Crystal & Symmetry & Case & Method & Result \\
\hline
monoclinic Ag$_{2}$InYBa$_{2}$S$_{2}$Se$_{4}$ & C2/m & +1.5% uniaxial deformation along [100], cell otherwise fixed & HSE06 hybrid DFT & mean nearest-neighbour distance 2.722 Å; distance from sulfur to the closest atom in its first coordination shell 2.550 Å; largest S–ligand distance in the first coordination shell 3.150 Å \\
hexagonal thallium cobalt trichloride (TlCoCl$_{3}$) & P6$_{3}$/mmc & 90° spiral spin structure & DFT (PBEsol) & mean nearest-neighbour distance 2.576 Å \\
AuCuCs$_4$As$_2$ & #12 & on the lattice of Cs4CuAgAs2 & r2SCAN meta-GGA & mean nearest-neighbour distance 3.023 Å; average of the 2 shortest interatomic distances from the Au site 2.508 Å \\
rock-salt SnTe & Fm-3m & +1.5% uniaxial strain along [111], other dimensions held & r2SCAN meta-GGA & mean nearest-neighbour distance 3.204 Å; distance from tellurium to the closest atom in its first coordination shell 3.204 Å; largest Te–ligand distance in the first coordination shell 3.204 Å \\
Nb4CdGaC2 & P-6m2 & on the lattice of Nb4InGaC2 & r2SCAN meta-GGA & mean nearest-neighbour distance 2.366 Å; average of the 12 shortest interatomic distances from the Cd site 3.112 Å \\
ordered PbSe$_{0.5}$Te$_{0.5}$ & - & 2D slab & DFT (PBEsol) & mean nearest-neighbour distance 2.895 Å; geometric thickness (center to center of the outermost atoms) 3.117 Å; length of lattice vector a 4.450 Å; b 4.469 Å; mean first-shell distance at the Pb site 2.973 Å \\
MnCo & Pm-3m & +4.5% uniaxial strain along [001], other dimensions held & DFT (PBEsol) & mean nearest-neighbour distance 2.470 Å; distance from cobalt to the closest atom in its first coordination shell 2.470 Å; largest Co–ligand distance in the first coordination shell 2.470 Å \\
rhombohedral FeRbF$_{6}$ & R-3m & constrained to the RbRuF$_{6}$ lattice & r2SCAN meta-GGA & mean nearest-neighbour distance 1.919 Å; average of the 6 shortest interatomic distances from the Fe site 1.762 Å \\